Simulation summary

formula; system; method; remark; result
a-Al2O3 (7.2 OH/nm²); "MoCl5 adsorbed on a full inhibitor layer of CF3COOH (bound by CF3COOH + OH* → C2O2F3* + H2O; 3.6 per nm²), 1.11 nm² periodic slab model"; r2SCAN+rVV10; "one patch of a glass that a learned potential made; the slab has a lower form"; "d(Mo_mol···O_inh), shortest 2.11 angstrom; nearest-neighbour distance from the molecule's Cl to surface Al 2.34 angstrom; precursor Mo height above the top non-hydrogen atom of the undisturbed layer -0.6 angstrom; net molecular charge in the adsorbed state (Bader partitioning) -0.03 e"
a-TiO2 (4.1 OH/nm²); "MoO2Cl2 adsorbed on a full inhibitor layer of butylphosphonic acid (bound by BuPO3H2 + OH* → PC4H10O3* + H2O; 3.4 per nm²), 1.46 nm² periodic slab model"; r2SCAN+rVV10; one patch of a glass that a learned potential made; "d(Mo_mol···O_inh), shortest 2.27 angstrom; precursor Mo height above the top non-hydrogen atom of the undisturbed layer -0.7 angstrom; net molecular charge in the adsorbed state (Bader partitioning) -0.09 e"
amorphous Si3N4 surface with 4.3 NH2 nm⁻² and 4.3 NH nm⁻²; "MoCl5 adsorbed on a full inhibitor layer of acetic acid (bound by AcOH + NH2* → C2H3O2* + NH3; 4.3 per nm²), 1.16 nm² periodic slab model"; r2SCAN+rVV10; "one patch of a glass that a learned potential made; the slab has a lower form"; "d(Mo_mol···O_inh), shortest 2.23 angstrom; precursor Mo height above the top non-hydrogen atom of the undisturbed layer 2.3 angstrom; net molecular charge in the adsorbed state (Bader partitioning) -0.08 e"
pristine Mo(110); "MoO2Cl2 adsorbed on a full inhibitor layer of HCOOH (bound by HCOOH → CHO2* + ½ H2; 7.2 per nm²), less one molecule per cell,, 1.54 nm² periodic slab model"; r2SCAN+rVV10; -; "d(Mo_mol···O_inh), shortest 2.27 angstrom; nearest-neighbour distance from the molecule's O to surface Mo 1.90 angstrom; precursor Mo height above the top non-hydrogen atom of the undisturbed layer 0.9 angstrom; net molecular charge in the adsorbed state (Bader partitioning) -0.62 e"
amorphous MoO3 slab with a surface OH density of 4.1 per nm², modeling the native oxide on molybdenum; "MoO2Cl2 adsorbed on a full inhibitor layer of butylphosphonic acid (bound by BuPO3H2 + OH* → PC4H10O3* + H2O; 3.4 per nm²), 1.46 nm² periodic slab model"; r2SCAN+rVV10; one patch of a glass that a learned potential made; "d(Mo_mol···O_inh), shortest 2.39 angstrom; precursor Mo height above the top non-hydrogen atom of the undisturbed layer -1.1 angstrom; net molecular charge in the adsorbed state (Bader partitioning) -0.05 e"